At the GGA-PBEsol level, TaNi₆Tl [#123] shows a volume of 12 Å³ per atom.